At the PBEsol level, Ti3Rh6MnFe2 intermetallic (C2/m, No. 12) (remark: not the ground state) shows a net magnetic moment μ of 0.65 μ_B/atom.

According to PBEsol, Cr5Ir intermetallic (P4/mmm, No. 123) (-3% biaxial strain in the (100) plane, other dimensions held) has a net magnetic moment μ of 0.00 μ_B/atom.

According to HSE06, CCr2P4Ti2Zr (Imm2, No. 44) has a net magnetic moment μ of 0.63 μ_B/atom.

According to LDA, the iron iodide FeI3 (R-3, No. 148) (remark: doubtful: the smearing may have much effect on the result) has a net magnetic moment μ of 1.05 μ_B/atom.

At the r²SCAN+rVV10 level, Ni3AuC (Pm-3m) shows a net magnetic moment μ of 0.19 μ_B/atom.

At the mTASK level, MnPtCu2 (P4/mmm) (at 10 GPa) shows a net magnetic moment μ of 1.18 μ_B/atom.

At the LDA level, V5Au7 intermetallic (C2/m, No. 12) shows a net magnetic moment μ of 0.25 μ_B/atom.

According to BLYP, the manganese zinc tungsten oxide MnZn2WO6 (P1, No. 1) (spins 120° spiral) has a net magnetic moment μ of 0.00 μ_B/atom.

According to MVS, Cs2InCrI6 (Fm-3m) (remark: not the ground state) has a net magnetic moment μ of 0.30 μ_B/atom.

According to r²SCAN+rVV10, C2GeMn6Si (I-42m, No. 121) has a net magnetic moment μ of 1.46 μ_B/atom.

According to HSE06+D3(BJ), O (R-3m, No. 166) (at 1.5 GPa) has a net magnetic moment μ of 1.00 μ_B/atom.

At the r2SCAN level, the magnesium manganese indium selenide MgMnIn4Se8 (R3m, No. 160) (remark: not the ground state) shows a net magnetic moment μ of 0.36 μ_B/atom.

According to HSE06, the gadolinium potassium selenide GdKSe2 (R-3m, No. 166) (on the lattice of GdTlSe2) has a net magnetic moment μ of 1.75 μ_B/atom.

According to PBEsol, MnFe2Zn3 (Cmmm) has a net magnetic moment μ of 1.19 μ_B/atom.

At the WC level, the hafnium iron arsenide HfFeAs (P-62m, No. 189) (remark: not the ground state) shows a net magnetic moment μ of 0.35 μ_B/atom.

According to r2SCAN, Hf5FeAg4 intermetallic (P4/mmm, No. 123) has a net magnetic moment μ of 0.15 μ_B/atom.

At the r2SCAN level, the titanium vanadium oxide TiVO4 (I41md, No. 109) (+1% uniaxial strain along [100]) shows a net magnetic moment μ of 0.17 μ_B/atom.

According to MVS, the tantalum iron telluride TaFeTe2 (P3m1, No. 156) (spins parallel) has a net magnetic moment μ of 0.25 μ_B/atom.

According to MS0, C6CrSi4W (P3m1, No. 156) (+0.8% biaxial strain in the (0001) plane) has a net magnetic moment μ of 0.17 μ_B/atom.

At the r2SCAN level, Co3Mn2Pt3ReV3 (P-1, No. 2) (+0.75% biaxial strain in the (100) plane) (remark: doubtful) shows a net magnetic moment μ of 0.60 μ_B/atom.

According to HSE06, MnPd intermetallic (P4/mmm, No. 123) (+3% biaxial strain in the (001) plane, other dimensions held) (remark: not the ground state) has a net magnetic moment μ of 2.38 μ_B/atom.

At the mBEEF level, Ti3Co5 intermetallic (P4/mmm, No. 123) shows a net magnetic moment μ of 0.73 μ_B/atom.

According to LDA, Ni4Co2AuIn3 intermetallic (Pm, No. 6) has a net magnetic moment μ of 0.35 μ_B/atom.

At the PBEsol level, Fe3CoMn2 (C2/m) (+1.6% biaxial strain in the (001) plane) (remark: doubtful) shows a net magnetic moment μ of 0.17 μ_B/atom.

At the PBEsol level, PdCo2Pt5Ni2 (P2/m) (+1% uniaxial strain along [100]) shows a net magnetic moment μ of 0.70 μ_B/atom.

At the AM05 level, MnCo2Ni9 (P4/mmm) (at 4 GPa) shows a net magnetic moment μ of 1.01 μ_B/atom.

At the HSE06 level, the lanthanum cobalt platinum silicide LaCoPtSi2 (P4/nmm, No. 129) (spins ferromagnetic) shows a net magnetic moment μ of 0.15 μ_B/atom.

At the PBEsol level, La2MnO4 (Cmce) (on the lattice of La2CuO4) shows a net magnetic moment μ of 0.51 μ_B/atom.

According to r2SCAN, Gd2Zn2In intermetallic (P4/mbm, No. 127) (on the lattice of Gd2Cu2In) has a net magnetic moment μ of 3.09 μ_B/atom.

At the r2SCAN level, YbFeIn5 (P4/mmm) (remark: not the ground state; 4f moments left out) shows a net magnetic moment μ of 0.33 μ_B/atom.

According to PBEsol+SOC, the manganese nickel oxide Mn2NiO8 (P-3, No. 147) (spins parallel) has a net magnetic moment μ of 0.18 μ_B/atom.

According to r2SCAN, CoPd2 intermetallic (Immm, No. 71) (+2.25% biaxial strain in the (001) plane) has a net magnetic moment μ of 0.91 μ_B/atom.